Computed values

Formula  System  Functional  Remark  Quadrupole coupling C_Q of ¹⁷O [MHz]  Field-gradient asymmetry η
non-crystalline InGaZnO4 formed by cooling at 270 kelvin per picosecond  O atom (bonded to 1 In and 2 Ga; 3.99 Å from the defect) at interstitial H (charge -1; as a hydroxyl; nearest metals Ga at 2.5 Å, Zn at 2.6 Å, Ga at 2.6 Å, In at 2.8 Å and Ga at 3.0 Å)  r²SCAN  such values missed their lab check; a learned potential made the glass; metals trap two of the electrons, and in HSE06 such forms are almost never as stable as charge +1; includes a lasting rearrangement of the glass  3.31  0.32